DFT results

the reaction RuCl2(CO)3* → RuCl2(CO)2* + CO* on Ru/Si-terminated CsCl-type RuSi(110) precovered with 3.1 N(CH3)2 per nm², 0.97 nm² cell / rev-vdW-DF2 (remark: the surface itself rearranges; the layer rearranges into a higher form than its reference, and a lower one may exist; further bonds break past the saddle) / Ru-C bond length in the transition state (breaking bond): 2.85 Å / transition-state net Bader charge of the adsorbate: -1.31 e / zero-point energy correction to the forward activation energy: 0.00 eV
reaction Ru(CH2CHCHCH2)(PhEt)* → Ru(PhEt)* + CH2CHCHCH2* on Ru(10-15) precovered with 1.2 PhEt per nm², 1.69 nm² cell, PhEt: ethylbenzene / rev-vdW-DF2 (remark: the barrier may be too high, as the path starts above the reactants' lowest state; the saddle has no imaginary mode on a rigid slab) / Ru-C bond length in the transition state (breaking bond): 3.07 Å / transition-state net Bader charge of the adsorbate: -0.78 e / zero-point energy correction to the forward activation energy: 0.00 eV